SCAN gives O10Sr4Zr3 (#139) (+3% axial strain in the [100] direction) a me* of 0.55 m₀.
r²SCAN gives Sr2CuF6 (Cmce) (+1% uniaxial strain along [100], other dimensions held) a computed VBM–CBM gap of 2.49 eV.
GGA-PBEsol predicts that a sheet of plumbous iodide (PbI2) (biaxial in-plane strain ε = -1%) has a computed VBM–CBM gap of 2.48 eV.
HSE06+D3 gives C7H6N2 (#4) (under 1 GPa pressure) an a of 7.288 angstrom, a b-axis lattice constant of 5.579 angstrom, a cell length c of 7.533 angstrom, a density of 1.468 g/cm³, an average nearest-neighbor distance ⟨dNN⟩ of 1.129 angstrom and a shortest N–neighbor distance in the first coordination shell of 1.027 angstrom.